Computed values

PtFeMnTi (F$\bar{4}$3m), +2.25% equibiaxial strain in (001) by DFT (PBEsol) → ρ 10.78 g/cm³, mean nearest-neighbour distance 2.607 angstrom, minimum distance from Pt to its nearest neighbors 2.607 angstrom, longest Pt bond length in the first coordination shell 2.607 angstrom, out-of-plane strain normal to (001) -2.827 %
NiRaCl$_6$ (R$\bar{3}$m), lattice fixed to that of RaPdCl$_6$ by PET-MAD-S 1.6 (machine-learned potential) → incompressibility 19 GPa
Sn$_5$Ag$_3$ (Pmmm) by DFT (PBEsol) → volume per atom 22.5 Å³/atom
Fe$_6$SiC$_2$F$_6$ (P$\bar{3}$1m) by HSE06 hybrid DFT → net magnetization 1.33 μB per atom
IrGe$_4$ (P3$_1$21), -3% equibiaxial strain in (0001) by vdW-DF-cx → N(E) within ~0.4 eV of E$_F$ 0.244 states/eV per atom
CdCu$_2$SiS$_3$Se (Cm) by GW (G0W0 from r²SCAN) → theoretical direct gap E$_g$,dir 1.603 eV
InFeMn$_6$O$_2$ (Fm$\bar{3}$m), -3.6% equibiaxial strain in (001) by HSE06 hybrid DFT → theoretical band-gap energy 0.00 eV
ZrPbO$_3$ (Pbam), +2% equibiaxial strain in (001) by r2SCAN meta-GGA → electron effective mass m* 0.38 m0
Li14MnCuO9 (P3), +1% biaxial strain in the (0001) plane by DFT (PBEsol) → N(E) within ~0.4 eV of E$_F$ 0.395 states/eV per atom, electron spin polarization in an energy window around E$_F$ 54.10 %, maximum site-projected spin moment 3.260 Bohr magnetons, E$_{strained}$ − E$_{unstrained}$ 0.716 meV/atom, average in-plane stress (tensile positive) 1.432 GPa
Lu$_2$YFr$_3$S$_6$ (C2/m), at a pressure of 4 GPa by HSE06 hybrid DFT → lattice constant a 6.843 angstrom, unit-cell parameter b 11.85 angstrom, lattice constant c 8.302 angstrom, ρ 6.670 g/cm³, mean nearest-neighbour distance 2.869 angstrom, minimum distance from Y to its nearest neighbors 2.723 angstrom
InCu$_2$AgCo$_2$ (P3m1) by HSE06 hybrid DFT (remark: doubtful: it includes the strain energy of another functional's geometry) → formation enthalpy 0.12 eV/atom
Xe (P63/mmc), at 8 GPa by PET-MAD-S 1.6+D3(BJ) (machine-learned potential) → volume per atom 36.9 Å³/atom
CuBiBaSe$_3$ (Cmcm) by WC (remark: doubtful: it includes the strain energy of another functional's geometry) → formation enthalpy -0.89 eV/atom
Be$_2$Sn$_2$P$_3$Bi (C2) by vdW-DF2 (remark: without LO-TO splitting) → maximum zone-center phonon frequency (no LO-TO splitting) 486 1/cm
RuTa$_3$ (P4/mmm) by HSE06 hybrid DFT → theoretical band-gap energy 0.00 eV
Ca3La6BC2Ge3 (C2/m) by DFT (PBEsol) → volume per atom 25.5 Å³/atom
CaSiSe3 (Pm-3m) by HSE06 hybrid DFT → formation enthalpy -0.59 eV/atom
Cu$_4$LiCo$_7$ (Pmm2) by HSE06 hybrid DFT (remark: doubtful: it includes the strain energy of another functional's geometry) → formation enthalpy 0.05 eV/atom
ZnSnBeSe$_3$ (P3m1) by DFT (PBEsol) → electron effective mass m* 0.36 m0
Zr3NbSb2As2 (P-6m2) by HSE06 hybrid DFT → theoretical band-gap energy 0.00 eV
Pb2ScBiO6 (R-3), +0.75% uniaxial strain along [0001] by HSE06 hybrid DFT → electron effective mass m* 0.54 m0
ZnCu$_2$Fe (P4/mmm) by DFT (PBEsol) (remark: doubtful) → formation enthalpy 0.04 eV/atom
Ga$_2$Mn$_2$Y$_2$B (C2/m) by DFT (PBEsol) → formation enthalpy -0.39 eV/atom
CdSbO$_2$F (P2$_1$/m) by DFT-LDA → directional harmonic mean hole mass ⟨1/m$_h$*⟩⁻¹ 0.814 m0